First-principles data

GFN1-xTB (tight binding) run on InGa3N4 in Pmm2 finished: V/N = 14 Å³ per atom
SG4 run on V6MoW3 in Amm2 finished: V/N = 14 Å³ per atom